DFT-r2SCAN predicts that TiCu2Cs2Te4 [C222] has a ρ_calc of 5.32 g/cm^3, an energy relative to competing phases of -48 meV per atom and a cohesive energy (E_coh) of 3.42 eV/atom.
DFT-r2SCAN gives SrO (strontium monoxide) [P6_3/mmc] (spin-restricted) a ρ_calc of 4.24 g/cm^3 and a cohesive energy (E_coh) of 5.21 eV/atom. Experimentally, SrO (Fm-3m) has a cohesive energy of 247 kcal/mol (298 K). Experimentally, SrO (cubic, Fm-3m) has a density of 5.1 g/cm³ (298 K).
r2SCAN+U gives Cu3La2Ca2O8 [I4/mmm] a ρ_calc of 5.98 g/cm^3 and an energy relative to competing phases of 11 meV per atom.
DFT-r2SCAN gives GeSi2N4 [R-3m] a ρ_calc of 4.30 g/cm^3 and a cohesive energy (E_coh) of 5.41 eV/atom.
r2SCAN+rVV10 predicts that VSCl [C2/m] has a ρ_calc of 3.28 g/cm^3, an energy relative to competing phases of 0 meV per atom and a cohesive energy (E_coh) of 4.56 eV/atom.
r2SCAN+rVV10 predicts that InCu5O4 [P2_1/c] has a ρ_calc of 6.33 g/cm^3, an energy relative to competing phases of 83 meV per atom and a cohesive energy (E_coh) of 4.27 eV/atom.
r2SCAN+U predicts that TiSr2F6 [Cmcm] has a ρ_calc of 4.29 g/cm^3.
DFT-r2SCAN gives Sr2FeRuO6 [Fm-3m] a ρ_calc of 5.89 g/cm^3 and an energy relative to competing phases of -36 meV per atom.
DFT-r2SCAN gives PdInF5 [P21/c] a ρ_calc of 5.35 g/cm^3, an energy relative to competing phases of 59 meV per atom and a cohesive energy (E_coh) of 3.70 eV/atom.
r2SCAN+rVV10 predicts that CaLiSb [Pnma] has a ρ_calc of 3.86 g/cm^3, an energy relative to competing phases of -89 meV per atom and a cohesive energy (E_coh) of 3.32 eV/atom.
r2SCAN+U gives FeRbSiO4 [P6_3] a ρ_calc of 3.44 g/cm^3 and an energy relative to competing phases of -20 meV per atom.
r2SCAN+rVV10 gives Hf4S5 [I4/m] a ρ_calc of 8.95 g/cm^3, an energy relative to competing phases of 157 meV per atom, a cohesive energy (E_coh) of 6.29 eV/atom and a D(EF) of 0.37 per eV per atom.
r2SCAN+rVV10 gives PdNaCsTe2 [Cmc2_1] a ρ_calc of 5.07 g/cm^3, an energy relative to competing phases of 97 meV per atom and a cohesive energy (E_coh) of 3.10 eV/atom.
r2SCAN+U+rVV10 predicts that V2OCl4 [P4_2/m] has a ρ_calc of 3.08 g/cm^3 and an energy relative to competing phases of 38 meV per atom.
DFT-r2SCAN predicts that MoNbZrN5 [Cmc2_1] has a ρ_calc of 5.47 g/cm^3, an energy relative to competing phases of 87 meV per atom and a cohesive energy (E_coh) of 6.18 eV/atom.
DFT-r2SCAN gives KGeSe3 [Cc] a ρ_calc of 3.75 g/cm^3 and a cohesive energy (E_coh) of 3.18 eV/atom.
r2SCAN+rVV10 predicts that VRhS4 [Pnma] has a ρ_calc of 4.70 g/cm^3, an energy relative to competing phases of 60 meV per atom, a cohesive energy (E_coh) of 4.62 eV/atom and a D(EF) of 0.11 per eV per atom.
r2SCAN+rVV10 predicts that ZrO(NO3)2 [C2/c] has a ρ_calc of 2.89 g/cm^3, an energy relative to competing phases of 48 meV per atom and a cohesive energy (E_coh) of 4.82 eV/atom.
r2SCAN+rVV10 predicts that CuIn3Te5 [P1] has a ρ_calc of 5.84 g/cm^3, an energy relative to competing phases of 5 meV per atom and a cohesive energy (E_coh) of 3.11 eV/atom. In experiments on CuIn3Te5 (sphalerite, F-43m), the density is 5.94 g/cm³ (experimental, not X-ray).
r2SCAN+rVV10 predicts that Sn3Bi2 [R-3m] has a ρ_calc of 7.12 g/cm^3, an energy relative to competing phases of 42 meV per atom, a cohesive energy (E_coh) of 3.06 eV/atom and a D(EF) of 0.08 per eV per atom.
DFT-r2SCAN gives Bi2InCdSr [R-3m] a ρ_calc of 7.04 g/cm^3, an energy relative to competing phases of 5 meV per atom, a cohesive energy (E_coh) of 2.46 eV/atom and a D(EF) of 0.03 per eV per atom.
DFT-r2SCAN predicts that FeCoGe2 [C2/m] has a ρ_calc of 8.02 g/cm^3, an energy relative to competing phases of 130 meV per atom, a cohesive energy (E_coh) of 4.27 eV/atom and a D(EF) of 0.42 per eV per atom.
r2SCAN+rVV10 predicts that ordered MgSe0.6S0.4 [C2/m] has a ρ_calc of 3.66 g/cm^3, an energy relative to competing phases of 11 meV per atom and a cohesive energy (E_coh) of 3.89 eV/atom.
r2SCAN+U predicts that CrBF6 [P-1] has a ρ_calc of 3.02 g/cm^3 and an energy relative to competing phases of 15 meV per atom.